DFT results

At the rev-vdW-DF2 level, surface decomposition of SiI2* to SiI* + I* on the Si termination of NbSi2(10-12) shows a stretched I-Si bond length in the TS geometry (bond breaking) of 2.88 angstrom, a TS imaginary mode frequency with a frozen slab (absolute value) of 33 cm⁻¹, a q_Bader(ads) at the TS of -0.37 e and a zero-point energy correction to the forward activation energy of -0.01 eV.